First-principles data

We ran PBEsol on C11b Cr$_{2}$Al (under an applied pressure of 4 GPa) and found that its N(E) within ~0.2 eV of E$_{F}$ is 0.846 states/eV per atom and its mean magnitude of the group velocity on the Fermi surface is 2.757 10⁵ m/s.